Calculated properties

perovskite-phase BaZrO3 with 1 aluminum and 1 tantalum co-substituted for zirconium in every 8 formula units, lowest arrangement found, stress-free, space group Pm-3m, pseudocubic axes a ≤ b ≤ c, single domain at 0 K and fixed strain | DFT (PBEsol) (remark: not checked against measurements; its symmetry isn't settled) | differential permittivity along c averaged over fields from −1 to +1 MV/cm 61.7 | field-induced polarization at 1 MV/cm along the c axis 5.38 μC/cm² | energy stored per unit volume in a 1 MV/cm field parallel to c 2.63 J/cm³
a-InGaZnO (In:Ga:Zn = 3:2:1), Ga atom (bonded to 4 O; 2.39 Å from the defect) at an O vacancy holding two H (charge +2; as one H on metal and a hydroxyl; the missing O was bonded to 2 In, 1 Ga and 1 Zn; nearest metals Zn at 1.8 Å, Ga at 1.9 Å, In at 2.8 Å, In at 2.8 Å and In at 3.2 Å) | LAK on r2SCAN geometries (remark: such values missed their lab check; a learned potential made the glass) | nuclear quadrupole coupling constant C_Q of ⁷¹Ga -7.9 MHz
amorphous Ga-Zn-O with Ga:Zn = 1:1, O atom (of a hydroxyl; neighbours Ga at 1.98 Å (which has 5 O), Zn at 1.98 Å (4 O), Zn at 2.00 Å (4 O); H at 1.019 Å; 1.02 Å from the defect) at interstitial H (charge +1; as a hydroxyl; nearest metals Zn at 2.3 Å, Ga at 2.3 Å, Zn at 2.4 Å, Ga at 2.6 Å and Ga at 2.6 Å) | r2SCAN meta-GGA (remark: such values missed their lab check; a learned potential made the glass) | ¹⁷O quadrupole coupling constant (C_Q) -2.72 MHz | ηQ 0.21
CH3CH(CH3)NCHCH3 on the mixed cobalt/silicon-terminated CoSi2 (110) surface | r2SCAN+rVV10//rev-vdW-DF2 (remark: the same calculation in rev-vdW-DF2 missed its lab check on binding energies) | ΔG_ads (harmonic approximation, 200 °C, 10 Pa) -0.42 eV | ΔG_ads (harmonic approximation, 300 °C, 10 Pa) -0.13 eV | ΔG_ads (harmonic approximation, 400 °C, 10 Pa) 0.16 eV
SiH4 adsorbed on Si-terminated TaSi2(10-12) precovered with 7.9 CH3O per nm², 1.53 nm² cell | r2SCAN+rVV10//rev-vdW-DF2 (remark: the same calculation in rev-vdW-DF2 missed its lab check on clean surfaces; the surface itself rearranges; the layer rearranges into a lower form than its reference; an adsorbed state may be short-lived; it may split as it lands; the layer has a lower arrangement that the search missed; the search may have missed a lower arrangement of the layer; may include a further rebuilding of the surface) | adsorption energy, with more negative values meaning stronger binding -0.20 eV
single adsorbed Nb atom on α-cristobalite SiO2(101) with 4.9 F per nm² of surface, unreacted with the surface | DFT (PBEsol) (remark: the same calculation in r2SCAN+rVV10 missed its lab check; rests on an intact structure that is metastable against reacting with the surface; the program warned about an electronic state) | binding energy relative to the free atom (positive = bound) 0.41 eV
amorphous Hf2Si2O5N2, reaction Si-N + H2 → Si-H + H-N of one molecule with one Si-N bond, at one 1.69 Å bond picked as typical, with the attacked Si bonded to 2 O and 2 N, and the leaving N to 3 Si at angles of 120° and 151° to the bond | r2SCAN+rVV10 (remark: barely checked against measurements; a learned potential made the glass; other bonds change too; probably about 0.2 eV too low, to judge by coupled cluster on molecules; the search is unsure in glasses with a metal; the attacked bond doesn't fully break) | saddle-point energy (isolated molecule + pristine glass taken as zero) 2.63 eV | activation barrier ΔE‡ referenced to the molecule's most stable precursor state at the bond 2.92 eV
corundum (Al2O3), vacancy on the aluminum sublattice neighboring hafnium incorporated on the aluminum sublattice (VAl–HfAl), charge -1, spin 1/2, about C1 symmetry, nucleus: O with 4 Al at 1.86 to 2.02 Å, 2.5 Å from the atom with the most spin | r2SCAN on HSE06 geometries | spin density integrated over the atom's Voronoi cell 0.120 electrons
reaction Ru(Me-amd)2(CO)2* → Ru(CH3NC(CH3)NCH2)(Me-amd)(CO)2* + H* on Ru(0001) precovered with 4.4 C2H5 per nm², 1.59 nm² cell, Me-amd: N,N'-dimethylacetamidinate | harmonic transition-state theory on RPBE//rev-vdW-DF2 (remark: the layer rearranges into a higher form than its reference, and a lower one may exist; the search may have missed a lower arrangement of the layer; may be too fast, as any rise to the separated fragments isn't counted; the reactant is unbound in this method, so this means little) | log10 of the rate constant of the forward reaction in s⁻¹ at 200 °C 9.4 | log10 of the rate constant of the forward reaction in s⁻¹ at 300 °C 10.0 | log10 of the rate constant of the forward reaction in s⁻¹ at 400 °C 10.5
amorphous In-Ga-O with In:Ga = 1:2, O atom (neighbours Ga at 1.89 Å (which has 5 O), Ga at 1.91 Å (5 O), In at 2.20 Å (6 O)), defect-free, quenched sample 3, 1 eV broadening, energy scale calibrated to ZnO's measured peak | LAK with a full core hole on r2SCAN geometries (remark: not checked against measurements; a learned potential made the glass) | O K-edge XANES peak height (absolute cross section, peak 1 of 4) 1.26 Mb | X-ray absorption cross-section σ at the 2nd of 4 O K-edge peaks 0.83 Mb | O K-edge absorption cross section at the 3rd of 4 peaks 0.66 Mb | O K-edge XAS peak cross-section (peak 4 of 4) 0.50 Mb
sublimation 1/2 Ti2(iPr-amd)2Cl6(s) → TiC8Cl3H17N2(g), molecular crystal, space group P21/c, 2 formula units per primitive cell | r2SCAN-D4//rev-vdW-DF2 (remark: the same calculation in rev-vdW-DF2 missed its lab check on differences between like compounds) | electronic energy change on sublimation (no vibrational terms) 107.8 kJ/mol | subl. enthalpy (298 K) 103.7 kJ/mol
ZrSi2 (Cmcm), cadmium incorporated on the silicon sublattice (CdSi), the lowest of the inequivalent sites | RPBE on r2SCAN geometries (remark: not checked against measurements) | heat of solution of cadmium (references: bulk Cd and bulk Si) 0.86 eV
amorphous Al2O3 on an amorphous InGa3Zn2O8 substrate, Al atom (bonded to 3 O at 1.74 to 1.77 Å and 1 N at 1.81 Å; bonded to the added N; 0.3 Å into the amorphous InGa3Zn2O8 from the interface) at an O vacancy with added NH (charge 0; 0.6 Å into the amorphous Al2O3 from the interface) in a stack | PBEsol ΔSCF on HSE06 geometries (remark: atoms' shifts narrowly missed their lab check; one small model of the interface; includes a wider rearrangement of the stack; the frozen core made Al's shifts 12% off in test molecules; includes this model's interface dipole) | Al 2p XPS peak shift toward higher binding energy from the average position inside the amorphous Al2O3 before the defect is introduced -0.76 eV | ΔE_init(Al 2p) relative to the mean binding energy inside defect-free a-Al2O3 -0.56 eV | Al 2p binding energy shift arising from final-state effects, relative to the average line inside the amorphous Al2O3 in the absence of the defect -0.20 eV
tetragonal SrTiO3 (I4/mcm), Mg on Ti's site next to interstitial H, charge -1, Cs symmetry | RPBE at r2SCAN's lattice (remark: the perfect host has unstable modes in r2SCAN) | H–O bond length at the defect 0.980 Å | H···O distance from the defect H atom to the nearest acceptor it points toward 1.853 Å | mean Mg–O distance (defect Mg to 4 O neighbours) 2.000 Å
the reaction Ir(CH2CHCH2)(CO)3* → Ir(CH2CHCH)(CO)3* + H* on Ir(211) precovered with 2.2 CH2CHCH2 per nm², 1.82 nm² cell | optB88-vdW//rev-vdW-DF2 (remark: the same calculation in rev-vdW-DF2 missed its lab check on clean surfaces' barriers; it may split as it lands) | intrinsic activation energy of the surface step, from the adsorbed reactant 0.64 eV
ZnGaInO4 (P2/m), fluorine interstitial neighboring hafnium incorporated on the indium sublattice (F_i–Hf_In), with its cations ordered, on the In site with 6 O neighbours at a mean 2.19 Å, net spin 1 μB at charge +1 and 0 μB at charge 0, in a metastable form at charge +1 | HISS (remark: this method missed its lab check) | (+1/0) CTL above the VBM 1.02 eV | (+1/0) CTL below the CBM 3.02 eV
near-interface O interstitial at Al2O3 on Al0.25Ga0.75N(0001), 0.5 Å into the Al0.25Ga0.75N from interface 1, the Ga face, (0001), of Al0.25Ga0.75N against Al2O3, bonded to 1 Al + 3 Ga at charge +2, bonded to 1 Al + 2 Ga at charge -2, Fermi level at the VBM of Al0.25Ga0.75N, against O2 molecules | r2SCAN meta-GGA (remark: one site in one model; not checked against measurements) | formation energy, charge state 0 0.56 eV
rutile SnO2, zinc incorporated on the tin sublattice neighboring antimony incorporated on the tin sublattice (ZnSn–SbSn), in its lowest form at each charge | HSE06 hybrid DFT (remark: the supercell may bias an open shell's anisotropy; not checked against measurements) | Fermi level above EV at which the stable charge state changes between 0 and -1, for a hydrostatic volume change of -1.5% 0.935 eV | Fermi level above EV at which the stable charge state changes between 0 and -1, for a hydrostatic volume change of +1.5% 0.951 eV | ε(0/-1) − E_VBM at -2% biaxial (001) strain 0.926 eV | ε(0/-1) − E_VBM at +2% biaxial (001) strain 0.966 eV | CTL (0/-1) from the valence band edge at -1% strain, [100] uniaxial loading, most favourable orientation 0.944 eV | CTL (0/-1) from the valence band edge at +1% strain, [100] uniaxial loading, most favourable orientation 0.948 eV
Si3N4 capped with SiO2, N atom (bonded to 3 Si at 1.66 to 1.80 Å; 2.6 Å from the defect's centre; 4.0 Å into the amorphous Si3N4 from the interface) at interstitial O (charge -2; 3.2 Å into the amorphous Si3N4 from the interface) in a stack | PBEsol ΔSCF on HSE06 geometries (remark: atoms' shifts narrowly missed their lab check; one small model of the interface; not converged with the cell's size) | N 1s XPS peak shift toward higher binding energy from the average position inside the amorphous Si3N4 before the defect is introduced -1.25 eV | ΔE_init(N 1s) relative to the mean binding energy inside defect-free a-Si3N4 -1.29 eV | N 1s binding energy shift arising from final-state effects, relative to the average line inside the amorphous Si3N4 in the absence of the defect 0.04 eV
dissociation of adsorbed SiH4 into SiH3* and H* on Si-terminated NbSi2(10-12) bearing 7.8 CH3 per nm², 1.53 nm² cell | rev-vdW-DF2 (remark: this method missed its lab check on clean surfaces' barriers; the surface itself rearranges; the layer rearranges into a higher form than its reference, and a lower one may exist; may include a further rebuilding of the surface; any barrier to entering the layer is left out) | transition-state energy referenced to the vapour-phase reactant -0.22 eV
H interstitial in 4:1:1 (In:Sn:Zn) amorphous In-Sn-Zn oxide, mean over sites | r2SCAN meta-GGA (remark: a learned potential made the glass; probably too shallow; leaves out levels buried in the valence band, so may be too shallow) | filled H KS level vs. CBM, -1 charge state -0.63 eV
S-site Zr in free-standing 2H-WS2 single layer | HSE06 hybrid DFT (remark: a lower bound, as the guest's own compounds aren't counted; not checked against measurements) | E_form (neutral, W-rich, hcp Zr reservoir) 1.33 eV | E_form (neutral, S-rich, hcp Zr reservoir) 2.71 eV
ordered Hf0.5Zr0.5O2 (Pc), hydrogen interstitial neighboring strontium incorporated on the hafnium sublattice (H_i–Sr_Hf), polar orthorhombic phase, Hf and Zr in alternate (001) planes, charge 0, spin 1/2, about C1 symmetry, nucleus: Sr with 8 O at 2.30 to 3.03 Å and 1 H at 2.81 Å, part of the defect, 2.32 Å from the atom with the most spin | PBEsol on HSE06 geometries (remark: this charge is never the stable one; the isotropic part lacks core polarization) | a_iso(⁸⁷Sr) -15.1 MHz | axial hyperfine constant b(⁸⁷Sr) (with A∥ = a + 2b) -7.25 MHz
reconstructed clean m-HfO2(001) surface, subsequently with S substituted for O at 2.8 nm⁻², recoil ejection of S from the surface, kick along the outward normal to the S atom, which has 2 S-Hf bonds to the surface and is outermost, 1.06 nm² cell at 0 K, one trajectory after a recoil of 8.662 eV | r2SCAN molecular dynamics | restoring force on the sulfur atom at t = 7.59 fs 3.14 eV/Å | restoring force on the sulfur atom at t = 15.97 fs 4.14 eV/Å | restoring force on the sulfur atom at t = 24.22 fs 3.85 eV/Å | restoring force on the sulfur atom at t = 36.74 fs 2.41 eV/Å | restoring force on the sulfur atom at t = 53.17 fs 1.04 eV/Å | restoring force on the sulfur atom at t = 71.17 fs 0.70 eV/Å
polar orthorhombic (Pca21) ZrO2 with C on 1.56% of the anion sites and compensating vacancies on 1.56% of the O sites, stress-free, Zr32CO62 cell, uniform polarization reversal with the polar and spacer layers swapping roles | DFT (PBEsol) (remark: not checked against measurements) | polarisation switching barrier 30.1 meV per formula unit | energy offset of the reversed-polarization state from the starting state, without dopant migration 14.8 meV per formula unit | Ps along c (ΔP/2) 48.7 μC/cm²
amorphous Ga2O3, O atom (bonded to 3 Ga; 3.51 Å from the defect) at an O vacancy (charge +2; the missing O was bonded to 3 Ga; nearest metals Ga at 2.1 Å, Ga at 2.2 Å, Ga at 3.0 Å, Ga at 3.1 Å and Ga at 3.3 Å) | LAK on r2SCAN geometries (remark: such values missed their lab check; a learned potential made the glass) | ¹⁷O quadrupole coupling constant (C_Q) 5.52 MHz
elementary step CH3(ads) → CH2(ads) + H(ads) on CoSi(100) terminated by both Co and Si, at CH3 precoverage of 6.8 nm⁻², 1.17 nm² cell | harmonic transition-state theory on rev-vdW-DF2 (remark: this method missed its lab check on clean surfaces' barriers; the layer rearranges into a higher form than its reference, and a lower one may exist) | log10 of the rate constant of the forward reaction in s⁻¹ at 200 °C 9.1 | log10 of the rate constant of the forward reaction in s⁻¹ at 300 °C 9.8 | log10 of the rate constant of the forward reaction in s⁻¹ at 400 °C 10.3 | log₁₀(k_−1/s⁻¹), reverse step, per site with θ = 1 for each reacting adsorbate, T = 300 °C 11.8
alpha-AlF3 (01-12), 6-fold coordinated site, ligand transfer F* + NbCl5 → Cl* + NbFCl4, which hands Cl to a top Al atom (originally bonded to 6 F), 1.92 nm² cell | r2SCAN+rVV10 | difference in zero-point energy between the transition state and the adsorbed state (TS minus adsorbed) -0.01 eV | ZPE correction to the transition-state energy (vs. separated reactants) 0.02 eV | ΔZPE_ads (before reaction) 0.03 eV | ZPE(separated products) − ZPE(separated reactants) -0.01 eV
In on As's site near the interface of HfO2 on In-terminated InAs(001), 5.0 Å into the InAs from interface 2, the lower cation-terminated (001) face of InAs against HfO2, at a site bonded to 4 In | HSE06 hybrid DFT (remark: one site in one model; shallow levels aren't counted) | thermodynamically stable charge state for EF at the InAs valence band maximum 1 e | stable charge state for the Fermi level at the InAs conduction band minimum 0.00 e
the reaction MoH2Cp2* → MoH2(cyclo[CCHCHCHCH])(Cp)* + H* on Si-terminated tetragonal MoSi2(112) precovered with 4.8 CH3 per nm², 1.65 nm² cell | rev-vdW-DF2 (remark: this method missed its lab check on clean surfaces' barriers) | intrinsic activation energy of the surface step, from the adsorbed reactant 1.55 eV | transition-state energy referenced to the vapour-phase reactant 1.11 eV
β-Si3N4(0001) with 6.0 OH and 6.0 NH per nm², band of the N-H stretch of hydrogen-bonded NH bonded to two Si (2 modes per cell) at the reacting site before the step O-H* + HfCl4 → O-HfCl3* + HCl, 1.5 nm² cell | DFT (PBEsol) (remark: such values missed their lab check in r2SCAN+rVV10) | harmonic band position averaged over modes with intensities as weights 3219 cm^-1
the reaction MoOCl4* + SiI3* → MoOCl3* + SiClI3* on Si-terminated Mo5Si3(110) | harmonic transition-state theory on rev-vdW-DF2 (remark: this method missed its lab check on barriers; a bond is so stretched that an adsorbate may be little more than its pieces; a much lower path may exist; the path's real top is probably higher; only an estimate, as no saddle converged) | log₁₀(k_−1/s⁻¹), reverse step, per site with θ = 1 for each reacting adsorbate, T = 300 °C -18.4